Ni3Cu4 (R3m) | DFT-r2SCAN | net magnetization 0.2 μB per atom
Mn2ScB6 (Immm), AFM stacking of FM (010) layers | DFT-PBEsol | net magnetization 0.0 μB per atom
TiNb2HfO8 (P2/m) | vdW-DF2 | net magnetization 0.1 μB per atom
Sr3FeRuO8 (R3m) | MS0 | net magnetization 0.4 μB per atom
InCu3AuCo (P3m1) | DFT-r2SCAN | net magnetization 0.3 μB per atom
IrCs2Br5 (P4/mmm) | HSE12s | net magnetization 0.0 μB per atom
Mn4CuTe8 (F-43m) | mBEEF | net magnetization 1.0 μB per atom
In3Ir4Fe (P4/mmm), (001) biaxial strain, ε = -2.4% | DFT-PBEsol | net magnetization 0.5 μB per atom